DFT results

Within r2SCAN+rVV10//rev-vdW-DF2, CNH2(a) → CNH(a) + H(a) on the Al-terminated (100) face of NiAl (remark: not checked against measurements) is found to have a ΔE_rxn (species adsorbed separately) of -0.98 eV. Within PBE0-D3(BJ) on r2SCAN+rVV10 geometries, the reaction In-O + HBr → In-Br + H-O of one molecule with one In-O bond in In2O3 in the amorphous state (single 2.06 Å bond picked for low TS energy, attacked In 5-fold coordinated by O, leaving O 3-fold coordinated by In with its other bonds at 119° and 122° to this one) (remark: the same calculation in r2SCAN+rVV10 missed its lab check on reaction energies; a learned potential made the glass; other bonds change too; the search is unsure in glasses with a metal; the molecule falls apart with no barrier; the attacked bond doesn't fully break; includes a lasting rearrangement of the glass) is found to have an E(product) − E(empty glass) − E(free molecule) of 0.05 eV. The reaction ZnEt* → Zn* + Et* (further dissociation; following ZnEt2 → ZnEt* + Et*; the grafted Zn is bonded to three W of the surface) on adsorbate-free W(110) (1.13 nm² slab cell) was studied in RPBE//r2SCAN+rVV10 (remark: not checked against measurements), where its E_rxn equals 0.47 eV and its reaction energy into the product at the optimal site identified equals 0.00 eV. The etch step (*O)(*Si)(*SiF)SiF + F2(g) → (*O)(*Si)SiF2 + *SiF2 (F2 breaking the Si-Si dimer bond; O inserted in one of its back bonds) on Si(100)-(2×1), with one F on each dimer atom (1.18 nm² cell) was studied in r2SCAN+rVV10 (remark: not checked against measurements), where its energy change on forming the product from the separated reactants equals -8.93 eV. Within rev-vdW-DF2//r2SCAN+rVV10, the etch step *RuO2 + *O → RuO3(g) (the Ru is an adatom, and takes O from the terrace) on Ru(10-10) with 1.1 O/nm² on the terrace (lateral cell area of 0.92 nm²) (remark: not checked against measurements; its electronic state is in doubt; r2SCAN+rVV10's magnetism here may be an artefact) is found to have a reaction energy to the separated products of 7.04 eV, an energy change of the surface reaction up to the adsorbed products, without desorption of 0.58 eV and a desorption energy of the product molecule of 6.46 eV. Within HSE06-D3(BJ)//r2SCAN+rVV10, the reaction SiH3(NiPr2) → SiH3* + NiPr2* (dissociative adsorption) on clean wurtzite ZnO(10-10) surface (1.34 nm² slab cell) (remark: not checked against measurements; charge probably enters the slab's conduction band, so it's sensitive to the k-mesh and method) is found to have a reaction energy relative to the separated reactants, product at the best site found of -1.00 eV. Mo(NH3)(CO)4* → Mo(NH2)(CO)4* + H* on the Mo/N-terminated β-Mo2N(001) surface was studied in optB88-vdW//rev-vdW-DF2 (remark: this method puts whole depositions too far uphill; a ligand is bound by another atom than usual), where its ΔE_rxn (species adsorbed separately) equals -0.56 eV. CHOH* → COH* + H* on Al/Cu-terminated η2-CuAl(001) (axes b < c < a) was studied in rev-vdW-DF2 (remark: not checked against measurements), where its ΔE_rxn (species adsorbed separately) equals 0.96 eV. the reaction BH3* → BH2* + H* on Rh(211) precovered with 1.7 acac per nm² (1.78 nm² cell, acac: acetylacetonate) was studied in RPBE//rev-vdW-DF2 (remark: not checked against measurements; an adsorbed state may be short-lived), where its ΔE_rxn (species adsorbed separately) equals -0.32 eV. Within RPBE//rev-vdW-DF2, conversion of the ring species cyclo[CH(O)CHCH2CH2CHCH]* to cyclo[CH(O)CHCHCH2CHCH]* with release of H* onto Ir(100) (remark: not checked against measurements) is found to have a ΔE_rxn (species adsorbed separately) of -0.41 eV. Within optB88-vdW//rev-vdW-DF2, the reaction HfH(NH2)(Cp)* → HfH(Cp)* + NH2* on Hf/N-terminated HfN(100) (remark: this method puts whole depositions too far uphill) is found to have a ΔE_rxn (species adsorbed separately) of 0.91 eV. Within r2SCAN+rVV10//rev-vdW-DF2, the elementary step SiICH3* → CH3* + SiI* over silicon-terminated ZrSi2(021) indexed with c < a < b (remark: not checked against measurements) is found to have a ΔE_rxn (species adsorbed separately) of -0.63 eV. Within RPBE//rev-vdW-DF2, CH2CC(ads) → CHCC(ads) + H(ads) on CoSi2(110) with mixed Co/Si termination (remark: not checked against measurements) is found to have a ΔE_rxn (species adsorbed separately) of 0.23 eV. Within rev-vdW-DF2, the reaction SiH2Cl2* → SiHCl2* + H* on Si-terminated C54-TiSi2(111) precovered with 1.7 C6H6 per nm² (1.82 nm² cell) (remark: not checked against measurements; it may split as it lands) is found to have a ΔE_rxn (species adsorbed separately) of -0.51 eV. the reaction Ni(CH2CHCH)(Cp)* → Ni(Cp)* + CH2CHCH* on Ni/Si-terminated NiSi(010) (axes b < a < c) was studied in r2SCAN+rVV10//rev-vdW-DF2 (remark: this method puts whole depositions too far uphill; an adsorbate's ring lies on the surface, and has nearly left its metal), where its ΔE_rxn (species adsorbed separately) equals -0.94 eV. The etch step (*Ge)(*Si)(*SiH)GeH + H2O2(g) → (*Ge)(*Si)GeH(OH) + *SiH(OH) (H2O2 breaking the Ge-Si dimer bond) on H/Si0.5Ge0.5(100)-(2×1) at a coverage of one H on each dimer atom (reacting Ge (pre-reaction bonds Ge–H 1.54, Ge–Si 2.40/2.46, Ge–Ge 2.44 Å), 2.46 Å bond broken, 1.22 nm² slab cell) was studied in rev-vdW-DF2//r2SCAN+rVV10 (remark: not checked against measurements; one random arrangement of the alloy), where its energy change on forming the product from the separated reactants equals -4.41 eV.